AgYAl4 intermetallic in Immm
functional: HSEsol+SOC
calculated energy gap: 0.00 eV